Task: estimate the r2SCAN+rVV10 result for the removal of one surface atom as CO2(g) on clean C(100)-(2×1) surface of diamond, with symmetric dimers, after uptake of 7.9 O atoms/nm² (1.01 nm² supercell) (remark: not checked against measurements; a rebuilt layer, which a real surface needn't reach; an upper bound; r2SCAN+rVV10's magnetism here may be an artefact).
Answer: lowest removal energy found among the sites, with any ligands supplied by the surface 1.46 eV